Calculations on fluorite-type CoSi2 (Fm-3m) with r²SCAN yield a transport spin polarization (negative if minority spins dominate) of 0.00 %, a lowest intraband plasma frequency over all polarization directions of 6.54 eV, an intraband plasma frequency maximised over crystal directions of 6.54 eV, an electron mean free path–resistivity product λρ_0 of 9.3 10⁻¹⁶ Ω m², a ρ × λ (best axis) of 9.3 10⁻¹⁶ Ω m² and a resistivity scaling figure of merit ρ0 × λ (worst axis) of 9.3 10⁻¹⁶ Ω m².

With r²SCAN, we obtain for monoclinic W2ReRh3 (P21/m) a transport spin polarization (negative if minority spins dominate) of 0.00 %, a lowest intraband plasma frequency over all polarization directions of 5.00 eV, an intraband plasma frequency maximised over crystal directions of 5.65 eV, an electron mean free path–resistivity product λρ_0 of 9.9 10⁻¹⁶ Ω m², a ρ × λ (best axis) of 9.1 10⁻¹⁶ Ω m² and a resistivity scaling figure of merit ρ0 × λ (worst axis) of 11.2 10⁻¹⁶ Ω m².

With r²SCAN, we obtain for MoRe7Al4 (P4mm) a transport spin polarization (negative if minority spins dominate) of 0.00 %, a lowest intraband plasma frequency over all polarization directions of 1.06 eV, an intraband plasma frequency maximised over crystal directions of 4.19 eV, an electron mean free path–resistivity product λρ_0 of 18.0 10⁻¹⁶ Ω m², a ρ × λ (best axis) of 12.4 10⁻¹⁶ Ω m² and a resistivity scaling figure of merit ρ0 × λ (worst axis) of 160.7 10⁻¹⁶ Ω m².

Calculations on VRu6Ir2 (Cmcm) with r²SCAN yield a transport spin polarization (negative if minority spins dominate) of 0.00 %, a lowest intraband plasma frequency over all polarization directions of 4.00 eV, an intraband plasma frequency maximised over crystal directions of 4.22 eV, an electron mean free path–resistivity product λρ_0 of 11.3 10⁻¹⁶ Ω m², a ρ × λ (best axis) of 11.0 10⁻¹⁶ Ω m² and a resistivity scaling figure of merit ρ0 × λ (worst axis) of 11.7 10⁻¹⁶ Ω m².

With r²SCAN, we obtain for L12 MnNi3 (Pm-3m) a transport spin polarization (negative if minority spins dominate) of 56 %, a lowest intraband plasma frequency over all polarization directions of 5.90 eV, an intraband plasma frequency maximised over crystal directions of 5.90 eV, an electron mean free path–resistivity product λρ_0 of 9.5 10⁻¹⁶ Ω m², a ρ × λ (best axis) of 9.5 10⁻¹⁶ Ω m² and a resistivity scaling figure of merit ρ0 × λ (worst axis) of 9.5 10⁻¹⁶ Ω m².

With r²SCAN, we obtain for trigonal Co3Al2Si (P-3m1) a transport spin polarization (negative if minority spins dominate) of 46 %, a lowest intraband plasma frequency over all polarization directions of 5.36 eV, an intraband plasma frequency maximised over crystal directions of 5.48 eV, an electron mean free path–resistivity product λρ_0 of 10.8 10⁻¹⁶ Ω m², a ρ × λ (best axis) of 10.6 10⁻¹⁶ Ω m² and a resistivity scaling figure of merit ρ0 × λ (worst axis) of 11.3 10⁻¹⁶ Ω m².

With r²SCAN, we obtain for hexagonal LaNi2Ru3 (P6/mmm) a transport spin polarization (negative if minority spins dominate) of -11 %, a lowest intraband plasma frequency over all polarization directions of 4.19 eV, an intraband plasma frequency maximised over crystal directions of 5.21 eV, an electron mean free path–resistivity product λρ_0 of 8.5 10⁻¹⁶ Ω m², a ρ × λ (best axis) of 8.2 10⁻¹⁶ Ω m² and a resistivity scaling figure of merit ρ0 × λ (worst axis) of 9.4 10⁻¹⁶ Ω m².

Calculations on trigonal TiCoRu2Al2 (P3m1) with r²SCAN yield a transport spin polarization (negative if minority spins dominate) of 7 %, a lowest intraband plasma frequency over all polarization directions of 2.21 eV, an intraband plasma frequency maximised over crystal directions of 3.22 eV, an electron mean free path–resistivity product λρ_0 of 19.4 10⁻¹⁶ Ω m², a ρ × λ (best axis) of 16.0 10⁻¹⁶ Ω m² and a resistivity scaling figure of merit ρ0 × λ (worst axis) of 33.2 10⁻¹⁶ Ω m².

With r²SCAN, we obtain for orthorhombic Re2MnOsIr4 (Pmma) a transport spin polarization (negative if minority spins dominate) of 0.00 %, a lowest intraband plasma frequency over all polarization directions of 1.94 eV, an intraband plasma frequency maximised over crystal directions of 4.67 eV, an electron mean free path–resistivity product λρ_0 of 12.7 10⁻¹⁶ Ω m², a ρ × λ (best axis) of 9.4 10⁻¹⁶ Ω m² and a resistivity scaling figure of merit ρ0 × λ (worst axis) of 36.8 10⁻¹⁶ Ω m².

Calculations on ThCr2Si2-type SrCo2Si2 (I4/mmm) with r²SCAN yield a transport spin polarization (negative if minority spins dominate) of 0.00 %, a lowest intraband plasma frequency over all polarization directions of 3.37 eV, an intraband plasma frequency maximised over crystal directions of 4.33 eV, an electron mean free path–resistivity product λρ_0 of 19.6 10⁻¹⁶ Ω m², a ρ × λ (best axis) of 17.1 10⁻¹⁶ Ω m² and a resistivity scaling figure of merit ρ0 × λ (worst axis) of 21.1 10⁻¹⁶ Ω m².

With r²SCAN, we obtain for cubic Co2WAl (Fm-3m) a transport spin polarization (negative if minority spins dominate) of 81 %, a lowest intraband plasma frequency over all polarization directions of 3.97 eV, an intraband plasma frequency maximised over crystal directions of 3.97 eV, an electron mean free path–resistivity product λρ_0 of 14.5 10⁻¹⁶ Ω m², a ρ × λ (best axis) of 14.5 10⁻¹⁶ Ω m² and a resistivity scaling figure of merit ρ0 × λ (worst axis) of 14.5 10⁻¹⁶ Ω m².

Calculations on orthorhombic TaReIr2 (Pmm2) with r²SCAN yield a transport spin polarization (negative if minority spins dominate) of 0.00 %, a lowest intraband plasma frequency over all polarization directions of 4.32 eV, an intraband plasma frequency maximised over crystal directions of 6.09 eV, an electron mean free path–resistivity product λρ_0 of 9.8 10⁻¹⁶ Ω m², a ρ × λ (best axis) of 8.1 10⁻¹⁶ Ω m² and a resistivity scaling figure of merit ρ0 × λ (worst axis) of 14.5 10⁻¹⁶ Ω m².

Calculations on orthorhombic ordered Ta1.5Nb0.5Ni (Cmmm) with r²SCAN yield a transport spin polarization (negative if minority spins dominate) of 0.00 %, a lowest intraband plasma frequency over all polarization directions of 3.16 eV, an intraband plasma frequency maximised over crystal directions of 4.00 eV, an electron mean free path–resistivity product λρ_0 of 11.8 10⁻¹⁶ Ω m², a ρ × λ (best axis) of 9.3 10⁻¹⁶ Ω m² and a resistivity scaling figure of merit ρ0 × λ (worst axis) of 14.7 10⁻¹⁶ Ω m².

Calculations on orthorhombic ScPtAl (Imma) with r²SCAN yield a transport spin polarization (negative if minority spins dominate) of 0.00 %, a lowest intraband plasma frequency over all polarization directions of 3.61 eV, an intraband plasma frequency maximised over crystal directions of 4.91 eV, an electron mean free path–resistivity product λρ_0 of 13.0 10⁻¹⁶ Ω m², a ρ × λ (best axis) of 11.1 10⁻¹⁶ Ω m² and a resistivity scaling figure of merit ρ0 × λ (worst axis) of 18.2 10⁻¹⁶ Ω m².

Calculations on RhAl (Pnma) with r²SCAN yield a transport spin polarization (negative if minority spins dominate) of 0.00 %, a lowest intraband plasma frequency over all polarization directions of 4.63 eV, an intraband plasma frequency maximised over crystal directions of 5.90 eV, an electron mean free path–resistivity product λρ_0 of 12.2 10⁻¹⁶ Ω m², a ρ × λ (best axis) of 9.4 10⁻¹⁶ Ω m² and a resistivity scaling figure of merit ρ0 × λ (worst axis) of 14.9 10⁻¹⁶ Ω m².

With r²SCAN, we obtain for cubic Ta3Co2Si (Fd-3m) a transport spin polarization (negative if minority spins dominate) of -11 %, a lowest intraband plasma frequency over all polarization directions of 1.77 eV, an intraband plasma frequency maximised over crystal directions of 1.77 eV, an electron mean free path–resistivity product λρ_0 of 26.4 10⁻¹⁶ Ω m², a ρ × λ (best axis) of 26.4 10⁻¹⁶ Ω m² and a resistivity scaling figure of merit ρ0 × λ (worst axis) of 26.4 10⁻¹⁶ Ω m².